hexagonal lanthanum sesquioxide, Al substituting for La complexed with Y substituting for La (Al_La–Y_La), charge -1, spin 1/2, about Cs symmetry, nucleus: La with 7 O at 2.34 to 2.74 Å, 3.98 Å from the atom with the most spin, mean of 2 alike | DD-PBE0 on HSE06 geometries (remark: the isotropic part lacks core polarization) | isotropic HFCC for lanthanum-139 21.6 MHz | anisotropic ¹³⁹La hyperfine coupling constant b (A∥ = a + 2b) -0.39 MHz